DFT results

Ga3Zn3Hf2 (space group Pmmm, orthorhombic) by r2SCAN → N(E_F) 0.24 per eV per atom
hexagonal Fe17Lu2 by r2SCAN → Lu 5d orbital occupancy per atom 2.4, Lu 5d-band center vs. E_F (occupied states) -2.27 eV, Lu 4f orbital occupancy per atom 14, Lu 4f-band center vs. E_F (occupied states) -4.25 eV, Fe 3d orbital occupancy per atom 6.8, Fe 3d-band center vs. E_F (occupied states) -2.38 eV
Rh2ZnSn (space group Fm-3m) by r2SCAN → Sn 5p orbital occupancy per atom 2.8, Sn 5p-band center vs. E_F (occupied states) -4.81 eV
TmEr2Na3Te6 (space group C2/m, monoclinic) by r²SCAN+rVV10 (remark: 4f levels left out) → energy above the convex hull 0.0 meV atom⁻¹, mass density 6.09 g/cm³, spin-orbit-corrected formation energy per atom -1.535 eV per atom
NiMgP2O7 (space group P-1, triclinic) by r²SCAN+U → Ni 3d orbital occupancy per atom 8.2, DOS-weighted average of E − E_VBM over occupied Ni 3d states -2.46 eV, P 3p orbital occupancy per atom 1.1, DOS-weighted average of E − E_VBM over occupied P 3p states -5.59 eV, O 2p orbital occupancy per atom 5.1, DOS-weighted average of E − E_VBM over occupied O 2p states -3.21 eV
Ga3Rh4Mg (space group R-3m, rhombohedral) by r2SCAN → orbital-resolved DOS at E_F for Rh 4d (eV⁻¹ per Rh atom) 0.26, orbital-resolved DOS at E_F for Ga 4s (eV⁻¹ per Ga atom) 0.015, orbital-resolved DOS at E_F for Ga 4p (eV⁻¹ per Ga atom) 0.091
IrTlLiF6 (space group C2/c, monoclinic) by r2SCAN → energy above the convex hull 32 meV atom⁻¹, cohesive energy 3.90 eV per atom, mass density 5.86 g/cm³, spin-orbit-corrected formation energy per atom -2.119 eV per atom
Sn2AgSr8 (space group C2/m, monoclinic) by r2SCAN → Ag 4d orbital occupancy per atom 9.9, Ag 4d-band center vs. E_F (occupied states) -4.69 eV, Sn 5s orbital occupancy per atom 1.8, Sn 5s-band center vs. E_F (occupied states) -7.09 eV, Sn 5p orbital occupancy per atom 4.4, Sn 5p-band center vs. E_F (occupied states) -1.65 eV
Ag2BaAsTe4 (space group I222, orthorhombic) by r²SCAN+rVV10 → mean net atomic charge of Ag from Bader analysis 0.13 e, mean net atomic charge of Ba from Bader analysis 1.42 e, mean net atomic charge of As from Bader analysis 0.13 e, mean net atomic charge of Te from Bader analysis -0.45 e
InZrS2 (space group R-3m) by r²SCAN+rVV10 → volume 24.3 Å3/atom
IrRuLaB2 (space group I-4m2, tetragonal) by r2SCAN → mean Bader atomic volume of lanthanum 21.3 Å³, mean Bader atomic volume of ruthenium 16.6 Å³, mean Bader atomic volume of iridium 19.1 Å³, mean Bader atomic volume of boron 11.0 Å³
La4CO3 (space group P2/c, monoclinic) by HSE06 → calculated electronic band gap 0.00 eV
TaNb2Se4S2 (space group Cm) by r²SCAN+rVV10 → enthalpy of formation -1.06 eV per atom
TlHCO2 (space group Pnna, orthorhombic) by r2SCAN → C 2p orbital occupancy per atom 2.0, DOS-weighted average of E − E_VBM over occupied C 2p states -6.41 eV, O 2p orbital occupancy per atom 4.7, DOS-weighted average of E − E_VBM over occupied O 2p states -3.49 eV
Sc6As3P2S (space group C2/m, monoclinic) by r2SCAN → free-carrier plasma energy without interband screening 3.47 eV, minimum Drude plasma frequency over polarization directions 3.40 eV, position of the lowest plasmon resonance 17.88 eV, absorptance averaged over the solar spectrum in the opaque limit 61 %, visible light transmission (VLT) through a 10 nm film 34 %, width of the hyperbolic region 0.00 eV
CrAgRbBr6 (space group P312, trigonal) by r²SCAN+U+rVV10 → net spin moment 0.22 μB/atom